Task: estimate the B3LYP result for Al$_{4}$In$_{4}$P$_{4}$SbAs$_{3}$ in Cm.
Answer: calculated energy band gap 1.77 eV

Task: estimate the r²SCAN result for Ce3HfO8 in Pm-3m.
Answer: calculated energy band gap 2.10 eV

Q: What does DFT-LDA give for the (100) surface of Si2CGe in Pmn21 (8.5 Å film)?
A: The calculated energy band gap is 0.33 eV.

Task: estimate the GGA-PBEsol result for Re$_{2}$MoTi (110) in Fm$\bar{3}$m (4.4 Å thick film).
Answer: calculated energy band gap 0.00 eV